First-principles data

With GGA-PBEsol, we obtain for arsenic at the antimony position in gold antimonide (Au3Sb2) [#166] (site fraction 1/14) a substitution energy E_sub of 0.39 eV. Calculations on a sheet of AgInP2Se6 [P-31c] (2 layers) with DFT-LDA yield a calculated Eg of 0.58 eV. With r2SCAN+rVV10, we obtain for a neutral lead vacancy in lead hafnate (PbHfO3) [#46] (30 atoms per supercell, pure elements as reference) a defect formation energy of 4.43 eV. Calculations on ordered Sr0.5Ca0.5AuZn [#164] with HSE12s yield a calculated Eg of 0.00 eV. Calculations on a neutral Cd vacancy in Ag2CdGeS4 [I-42m] (32-atom cell, from the pure elements) with PET-OMAD-S (machine-learned potential) yield a defect formation energy of 2.51 eV. Calculations on a neutral zirconium vacancy (next to 2 Ge and 2 Si) in Zr3GeSi [#12] (30-atom simulation cell) with r²SCAN yield an average outward movement of the atoms coordinating the defect site of 0.042 Å and a maximum host-atom displacement of 0.125 Å. Calculations on a (10-11)-oriented surface of aluminum tin oxide (AlSnO3) [#162] (10.8 Å thick film) with r2SCAN+D3(BJ)-ATM yield an electron affinity χ of 5.21 eV. With GGA-PBEsol, we obtain for Cs2PuO2Br4 [#12] an average distance between Cs and its 11 nearest neighbours of 3.726 Å. With MS0, we obtain for a (100)-oriented surface of Co-Cu-Al compound CoCu4Al5 [#12] (15.0 Å thick film) a workfunction of 4.14 eV. With PET-OMAD-S (machine-learned potential), we obtain for Sr2Pd3AuSnGe3 [Cm] a shear modulus (VRH average) of 25.55 GPa, a VRH-averaged elastic modulus E of 69.71 GPa, an ω_max(Γ) of the simulation cell of 216.4 cm-1, a ΔH_mix relative to Sr2Pd4SnGe3 (P-4m2) and Sr2Au4SnGe3 (P-4m2) of 1.635 meV per atom, a Hill-averaged Poisson ratio of 0.364 and a polycrystalline P-wave velocity of 3.793 km/s. Calculations on the Ca-Ag-Zn compound Ca5Ag4Zn [#123] with r²SCAN yield a density of states N(E) averaged over approximately EF ± 0.2 eV of 0.708 states/eV per atom. With PET-OMAD-S (machine-learned potential), we obtain for a neutral Sn-on-Hf antisite in HfSnS2Te2 [Imma] (24-atom cell, from the pure elements) a defect formation energy of 2.68 eV. Calculations on silver at the beryllium position in zinc-blende beryllium selenide [#216] (site fraction 1/27) with r²SCAN yield a lattice constant a of 5.193 Å, an average nearest-neighbor distance at the 4-coordinate dopant site of 2.502 Å and a lattice volume change on a per-atom basis of 1.738 %. With r²SCAN, we obtain for sodium at the silicon position in Mn5Si3-type Y5Si3 (Na doping level: 8.33%) a density of states N(E) averaged over approximately EF ± 0.4 eV of 0.662 states/eV per atom. Calculations on a (110)-oriented surface of Y2SbTe [#123] (9.2 Å thick film) with r2SCAN+SOC (remark: doubtful: it includes the strain energy of another functional's geometry) yield a specific surface energy of 0.51 J/m^2. Calculations on bismuth at the palladium position in L12 PdCu3 [#221] (site fraction 1/8) with vdW-DF2 yield a density of states N(E) averaged over approximately EF ± 0.4 eV of 0.284 states/eV per atom. With GGA-PBEsol, we obtain for the (110) surface of VCo8 [I4/mmm] (20.9 Å film) (remark: doubtful) an average distance from each atom to its closest neighbor of 2.417 Å, an extent of the slab's atomic coordinates along the surface normal of 19.08 Å and a minimum interatomic distance of 2.379 Å. Calculations on polonium sulfide (PoS) [#1] with HSE yield a calculated width of the largest electronic gap close to EF of 0.976 eV and a calculated ε(lowest unoccupied) − ε(highest occupied) of 0.976 eV. Calculations on ZnCdAs4 [F222] with r2SCAN+D3(BJ) yield a calculated Eg of 0.71 eV. With WC, we obtain for a (11-20)-oriented surface of vanadium iron aluminum silicide (VFe4AlSi2) [#166] (9.8 Å thick film) (remark: doubtful: it includes the strain energy of another functional's geometry) a specific surface energy of 2.90 J/m^2. With GGA-PBEsol, we obtain for a neutral O interstitial in HfZr2Zn3 [P4/mmm] (24-atom cell) a density of states N(E) averaged over approximately EF ± 0.4 eV of 0.475 states/eV per atom. Calculations on a (001)-oriented surface of Ni-Au-Zn compound Ni6AuZn5 [#10] (18.7 Å thick film) with GGA-PBEsol yield a density of states N(E) averaged over approximately EF ± 0.2 eV of 0.444 states/eV per atom. With GGA-PBEsol, we obtain for the (11-20) surface of Ga4BAs3Sb2 [R3m] (6.0 Å film) a specific surface energy of 0.68 J/m^2. With rVV10, we obtain for a sheet of Hf2V2S4Te3Se a density of states N(E) averaged over approximately EF ± 0.4 eV of 0.576 states/eV per atom, a spin polarisation of the electronic states near the Fermi level of 69.92 % and a maximum local spin moment of 1.323 μ_B. Calculations on a neutral antimony vacancy in ordered AlP0.2Sb0.8 [#82] (40 atoms per supercell, pure elements as reference) with r²SCAN yield a defect formation energy of 3.82 eV. With r²SCAN, we obtain for ordered InP0.625As0.375 [#8] a heat of formation of -0.38 eV per atom. Calculations on CaPd4Al6 [P-6m2] with r²SCAN yield a lattice constant a of 7.228 Å and a unit-cell edge length c of 4.077 Å. With r2SCAN+SOC, we obtain for rhodium zinc boride (Rh6Zn5B) [#71] (remark: doubtful: it includes the strain energy of another functional's geometry) a heat of formation of -0.36 eV per atom. With GGA-PBEsol, we obtain for cadmium at the aluminum position in orthorhombic gadolinium aluminate (site fraction 1/8) a lattice constant a of 5.441 Å, a lattice constant b of 7.499 Å, a unit-cell edge length c of 5.269 Å, an average nearest-neighbor distance at the 6-coordinate dopant site of 2.141 Å and a lattice volume change on a per-atom basis of 4.275 %. Calculations on SnGe2ZnO4 [#6] with DFT-LDA yield a ΔH_mix relative to Sn3ZnO4 (Pm) and Ge3ZnO4 (Pm) of 1.205 meV per atom. With GGA-PBEsol, we obtain for Mg2PtAg3O6 [C2/m] a density of states N(E) averaged over approximately EF ± 0.4 eV of 0.467 states/eV per atom, a shear modulus (VRH average) of 39.38 GPa, a VRH-averaged elastic modulus E of 107.0 GPa, a Hill-averaged Poisson ratio of 0.359, a polycrystalline P-wave velocity of 4.913 km/s and a transverse elastic wave velocity in the polycrystal of 2.305 km/s. Calculations on a (100)-oriented surface of ordered CdSn0.5Si0.5As2 [#82] (14.9 Å thick film) with r²SCAN yield an ionisation energy of 4.92 eV.